First-principles data

When the pre-reaction complex of the gas-phase protolysis TaBr₅ + HCOOH → Ta(HCOO)Br₄ + HBr (multiplicity = 1) is calculated with ωB97X-D3(BJ), the entropy relative to the separated reactants at 298 K and 1 bar is -159.2 J/(mol K) and the q_Hirshfeld (first reactant fragment) is -0.20 e.

We ran PBE0-D3(BJ)//ωB97X-D3(BJ) on the post-reaction complex in the gas-phase reaction of Al(CH₃)₃ with SiCl(OSiH₃)₃ to give Al(CH₃)₂Cl and Si(CH₃)(OSiH₃)₃ (singlet; second reactant: a molecular model of a chloride; surface modeled: silica) (remark: not checked against measurements) and found that its ΔH(298 K) relative to separated reactants is -162.5 kJ/mol.

We ran HSE06 on r2SCAN+rVV10 geometries on Pca2₁ ZrO₂ with 6.25% Sc on cation sites, compensated by vacancies on 1.56% of O sites ((001) film, in-plane biaxial strain -1%, a single quasi-random Zr₃₀Sc₂O₆₃ configuration, best (lowest) unconstrained path found for reversing P in 32 f.u.) and found that its calculated energy gap (at the transition state) is 5.1 eV.

When the reaction Mo(C₆H₆)(CO)₂(g) → Mo(C₆H₆)(CO)(g) + CO(g) is calculated with ωB97M-V//ωB97X-D3(BJ) (remark: not checked against measurements; far from the other functionals), the ΔE_diss(0 K) is 1.86 eV.

When the reaction MoCl5 → MoCl4* + Cl* at a full inhibitor layer of acetic acid (bound by AcOH + OH* → C2H3O2* + H2O; 5.4 per nm²), less one molecule per cell, on a-Al₂O₃ (7.2 OH/nm²) (supercell area of 1.11 nm²) is calculated with optB88-vdW//r2SCAN+rVV10 (remark: not checked against measurements; one patch of a glass that a learned potential made; the reference layer relaxed to a lower form; the slab has a lower form), the reaction energy to the adsorbed products, relative to the separated reactants is 1.13 eV.

We ran HSE06 ΔSCF on an Al atom (bonded to 5 O at 1.77 to 1.95 Å; 4.9 Å into the amorphous Al2O3 from the interface) in a stack of orthorhombic Hf₀.₅Zr₀.₅O₂(100) slab supported on non-crystalline Al₂O₃ (remark: atoms' shifts narrowly missed their lab check; one small model of the interface; the alloy is an ordered stand-in; the frozen core made Al's shifts 12% off in test molecules) and found that its Al 2p binding energy shift relative to the average inside the amorphous Al₂O₃ is -0.08 eV.

We ran PBEsol ΔSCF on HSE06 geometries on a Ga atom (bonded to 3 N at 1.92 to 1.98 Å; 1.8 Å from the defect's centre; 0.8 Å into the GaN from the interface at the Ga face (0001) of GaN) at an N vacancy (charge 0; spin moment 1 μB; 1.4 Å into the GaN from the interface at the Ga face (0001) of GaN) in a stack of Si₃N₄/GaN (polar faces) (remark: atoms' shifts narrowly missed their lab check; one small model of the interface; includes a move of the unpaired electrons, which photoemission may not show) and found that its final-state contribution to the Ga 2p core-level shift relative to the same atom without the defect is -0.49 eV.

When oxygen interstitial migration in CoSi (P2₁3, cubic) is calculated with RPBE + harmonic transition-state theory on rescaled r2SCAN geometries and vibrations (remark: not checked against measurements; most of the impurity would be trapped at vacancies, so a measured diffusivity would be lower), the log10 of the diffusion coefficient in m²/s at 100 °C is -18.5, the log10 of the diffusion coefficient in m²/s at 400 °C is -13.2, the log10 of the diffusion coefficient in m²/s at 800 °C is -10.7, the diffusion activation energy Q (from the slope of the Arrhenius plot at 400 °C) is 0.88 eV and the log₁₀ of the diffusivity prefactor in m²/s at 400 °C is -6.6.

We ran B3LYP-D4/C-PCM on the third transition state in the aqueous cleavage of the Si-N bond of Si(OSiH3)2(NH2)-NHSiH3 (a cluster model of silicon oxynitride) by HF2⁻ (3 further explicit waters, etchant at 1 mol/L, associative path; at this point: H transfer) and found that its Si–N distance to the leaving group is 1.904 Å and its absolute value of the imaginary frequency is 1004 cm^-1.

When the RP-type layered perovskite Sr₂TiO₄ ((001) thin film, -2% in-plane biaxial strain, I4/mmm, ideal Ruddlesden-Popper setting with a ≤ b) is calculated with DFT (PBEsol) (remark: the same calculation in r2SCAN+rVV10 missed its lab check; r2SCAN+rVV10 missed a lab check of how strain shifts anatase's soft mode), the frequency of the soft mode polarized along a is 165 cm^-1, the frequency of the b-polarised soft phonon is 165 cm^-1, the soft-mode wavenumber along c is 210 cm^-1, the relative weight of the soft mode in the phonon part of the permittivity (E ∥ a) is 0.46, the proportion of the ionic dielectric response along b arising from the soft phonon is 0.46 and the ratio of the soft-mode dielectric strength to the ionic permittivity along c is 0.36.

We ran rev-vdW-DF2 on dissociation of adsorbed SiClCH₂CHCH₂ into SiCH₂CHCH₂* and Cl* on Si-terminated NiSi₂(111) (remark: not checked against measurements) and found that its ΔE_rxn (species adsorbed separately) is -0.04 eV.

When HCl* → Cl* + H* on CO-precovered Rh(111) (7.9 CO/nm²) (A = 1.01 nm²) is calculated with r2SCAN+rVV10//rev-vdW-DF2 (remark: not checked against measurements; the slab's lower magnetic state isn't used), the ΔE_rxn (species adsorbed separately) is -0.97 eV.

When the gas-phase dissociative ionization e⁻ + GaF2I → GaFI + F⁺ + 2 e⁻ is calculated with ωB97M-V//ωB97X-D3(BJ) (remark: not checked against measurements), the 0 K thermochemical threshold energy is 22.47 eV.

We ran PBEsol + Kubo-Greenwood on vacancies created by randomly removing Zr atoms in Al₃Zr (Pm-3m, cubic) (23% of Zr sites, equivalent to 5.8 per 100 total lattice sites, no thermal vibrations, isotropic average) (remark: not checked against measurements) and found that its ρ_res is 85.0 micro-ohm cm and its ρ_res/c (c = defect concentration) is 15 μΩ cm per % of sites.

We ran ωB97X-D3(BJ) on gaseous Si(OH)2(OEt)2⁺ (doublet, cation of: diethoxydihydroxysilane) and found that its lowest Hirshfeld spin population on one ethoxo ligand is 0.07 and its highest Hirshfeld spin population on one ethoxo ligand is 0.91.

We ran r2SCAN meta-GGA on an O atom (of a hydroxyl; neighbours In at 2.12 Å (which has 6 O), In at 2.23 Å (5 O), In at 2.58 Å (5 O); H at 0.978 Å; 0.98 Å from the defect) at interstitial H (charge -1; as a hydroxyl; nearest metals Ga at 2.4 Å, In at 2.6 Å, In at 2.7 Å, Ga at 2.7 Å and Ga at 2.9 Å) in a-InGaZnO₄ (low density, 5.53 g/cc) (remark: not checked against measurements; a learned potential made the glass; metals trap two of the electrons, and in HSE06 such forms are almost never as stable as charge +1; without the cell's charged background, about 0.2 eV higher per unit of positive charge; with the core hole its sign may differ) and found that its initial-state O 1s core-level shift (CLS) from the mean O binding energy in the defect-free film is 0.10 eV and its O 1s binding energy shift without final-state effects, relative to the same atom in the absence of the defect is 0.69 eV.

We ran r2SCAN-D4/SMD//B3LYP-D4 with no outer waters on the aqueous conversion of [Hf(C3H4O3)(OH)2(H2O)3] (pentagonal bipyramidal, singlet, ligand bound by 1 alcohol O and 1 carboxyl O) to [Hf(C3H4O3)(OH)2(H2O)2] (octahedral, singlet, ligand bound by 1 alcohol O and 1 carboxyl O) (balanced by liquid water; ligand, in any protonation state: L-lactate) (remark: not checked against measurements) and found that its Gibbs energy change under standard-state conditions at 25 °C is -14.2 kJ/mol.

When a free-standing (0001) film of 10 cation layers cut from wurtzite (P63mc) GaN (2×2 cell, with 3 × (OH⁻ added on the positive face and H⁺ added on the negative face) per 35 Å² cell) is calculated with r2SCAN+rVV10 (remark: not checked against measurements), the average bond length of 4-fold coordinated N at the positive polar surface is 1.95 Å, the mean Bader charge qB of μ_4-N at the surface on the positive side of the polarization is -1.60 e, the mean bond distance to the cation for 1-coordinate OH on the positively polarised face is 1.84 Å, the ⟨q_Bader⟩ for OH coordinated by 1 cation on the positive polar face is -0.66 e, the mean metal–OH distance for OH bonded to 2 metal atoms at the positive polar face is 2.01 Å and the mean Bader charge on OH bonded to 2 cations at the positive polar face is -0.63 e.

When an O atom (in C6H20Hf2N3O3; bonded to 2 Hf) of the adsorbed product of the step Hf-O-H* + Hf(NMe2)4 → Hf-O-Hf(NMe2)3* + HNMe2 (earlier: HfCl4 binds at O-H and loses Cl as HCl, then H2O replaces the grafted group's Cl with OH, releasing HCl (three times)) on α-cristobalite SiO2(101) with 4.9 single silanols per nm² (coverage 0.61 per nm²) is calculated with r2SCAN on r2SCAN+rVV10 geometries (remark: the product may have lower forms), the net Bader charge of the oxygen atom in the ground state is -1.24 e, the Bader charge on core-ionised O, counting the hole's positive charge is -0.73 e and the adsorbate Bader electron gain in the core-hole state (overstates charge transfer) is 0.14.

We ran LAK ΔSCF on r2SCAN geometries on a Hf atom (bonded to 7 O at 2.09 to 2.27 Å; 2.3 Å from the defect's centre; 2.8 Å into the orthorhombic Hf0.5Zr0.5O2 from the electrode's outer plane that the polarization points away from) at an O vacancy (3.9 Å into the orthorhombic Hf0.5Zr0.5O2 from the electrode's outer plane that the polarization points away from) in a stack of orthorhombic Hf0.5Zr0.5O2 between W(001) electrodes with 6.0 more O per nm² (remark: atoms' shifts narrowly missed their lab check; one small model of the interface; the stack has a lower, rebuilt form; includes a wider rearrangement of the stack; a final state screened by an electron from the metal, up to 1 eV under the poorly screened one; the frozen core made Hf's shifts 21% too large in test molecules) and found that its defect-induced shift in the Hf 4f binding energy of the same atom is -0.03 eV.

When a BaTiO₃(001) thin-film capacitor (polar tetragonal P4mm phase) with Rh-terminated RhAl(001) electrodes at zero bias (short circuit) (single-domain BaO-terminated slab, 17 cation layers thick, CsCl-type RhAl constrained to the slab's in-plane lattice, abrupt contacts) is calculated with PBEsol on r2SCAN+rVV10 geometries (remark: not checked against measurements; the electrode is strained by up to 5.7%), the out-of-plane electric field in the film (negative when opposite to the polarization) is 0.3 MV/cm.

We ran harmonic transition-state theory on optB88-vdW//rev-vdW-DF2 on the reaction Al(CH3CH(CH2)CH3)3Br* + TiBr3* → Al(CH3CH(CH2)CH3)2Br* + Ti(CH3CH(CH2)CH3)Br3* on Al-terminated γ-TiAl(110) (remark: the same calculation in rev-vdW-DF2 missed its lab check on barriers) and found that its log10 of the site-normalized forward rate constant in s⁻¹ at unit coverages, 200 °C is 4.2, its log10 of the site-normalized forward rate constant in s⁻¹ at unit coverages, 300 °C is 5.6, its log10 of the site-normalized forward rate constant in s⁻¹ at unit coverages, 400 °C is 6.5 and its lg(k_rev/s⁻¹) at 300 °C, site-normalised, unit coverages is 3.8.

When the reaction CHC* → CH* + C* on N/Ti-terminated TiN(100) is calculated with RPBE//rev-vdW-DF2, the forward barrier Ea,fwd, referenced to the adsorbed reactant is 2.50 eV.

We ran scalar-relativistic r2SCAN on an isolated Mg⁰–Os⁰ atom pair (μ < 0 if Os is δ−, lowest-energy electronic solution found) and found that its μ(R = 2 Å) is 0.06 D, its μ(R = 2.2 Å) is -0.15 D and its μ(R = 2.4 Å) is -0.47 D.

We ran r2SCAN-D4//ωB97X-D3(BJ) on the gas-phase dissociative electron attachment e⁻ + C3H8 → iPr + H⁻ (parent molecule: propane) (remark: not checked against measurements) and found that its 0 K thermochemical threshold energy is 3.21 eV.

We ran LAK on r2SCAN geometries on an O atom (bonded to 3 In at 2.09 to 2.16 Å) in amorphous InGaZnO_x (In/Ga/Zn molar ratio 4/1/1) (sample 1, generated by quenching, no defect introduced) (remark: such values missed their lab check; a learned potential made the glass) and found that its ¹⁷O quadrupolar coupling constant C_Q is 2.47 MHz.

We ran transition-state theory on rev-vdW-DF2//r2SCAN+rVV10 on HfCl4 adsorbed on a full inhibitor layer of butanethiol (bound by BuSH + OH* → C4H9S* + H2O; 3.0 per nm²) on hydroxylated m-ZrO₂(-111) surface (4.5 bridging OH/nm²) (10 Pa gas pressure, 1.33 nm² cell) (remark: not checked against measurements; with estimated vibrations) and found that its log10 of the equilibrium fractional coverage of the molecular (non-dissociated) precursor state at 250 °C, ignoring its reactions is 0.0.

We ran rev-vdW-DF2 on CCCC adsorbed on Ru(10-15) and found that its q_Bader(ads) is -1.50 e, its work function change upon adsorption at one adsorbate per 1.35 nm² is 0.13 eV and its highest harmonic wavenumber of the adsorbate is 1139 cm^-1.

We ran ωB97M-V//r2SCAN+rVV10 on the ligand transfer F* + SiHCl(CH3)2 → Cl* + SiHF(CH3)2, which hands Cl to a top Hf atom (originally bonded to 6 F) on HfF4(100) (1.52 nm² cell) (remark: not checked against measurements) and found that its adsorption energy of the unreacted molecule (negative = exothermic) is -1.06 eV, its reaction energy ΔE = E(separated products) − E(separated reactants) is -0.16 eV, its reaction energy with products still adsorbed, relative to the separated reactants is -1.09 eV and its E_des of the gaseous product is 0.94 eV.

When the gas-phase dissociation SiMe4⁺ → SiMe3⁺ + CH3 is calculated with ωB97M-V//ωB97X-D3(BJ) (remark: not checked against measurements), the dissociation energy D_0 is 0.75 eV.

When Lu- and Ta-codoped o-ZrO₂ (Pca2₁), Lu at 12.5% and Ta at 12.5% of the cation sublattice (zero stress, single Zr₂₄Lu₄Ta₄O₆₄ SQS, homogeneous polarization switching via the tetragonal phase) is calculated with DFT-LDA (remark: not checked against measurements), the polarization switching barrier is 40.1 meV per formula unit, the reaction energy of polarization switching, E_final − E_initial, without dopant rearrangement is -0.6 meV per formula unit and the Psp (half the switching charge along c) is 56.5 μC cm⁻².

We ran LAK on r2SCAN geometries on an O atom (bonded to 4 In at 2.10 to 2.29 Å) in amorphous In₂O₃ (a-In₂O₃) (sample 4, generated by quenching, no defect introduced) (remark: such values missed their lab check; a learned potential made the glass) and found that its ¹⁷O quadrupolar coupling constant C_Q is 2.22 MHz.